monoclinic Ga₂O₃, (Liᵢ + S_O) complex, charge +1, on the O site with 3 Ga at 1.84 to 1.94 Å, atom: Ga with 3 O at 1.82 to 1.85 Å and 1 S at 2.17 Å, 2.2 Å from the defect by DFT (r2SCAN) → Ga Bader charge q (ground state) 1.78 e, Ga Bader charge variation ΔQ with respect to the perfect lattice -0.13 e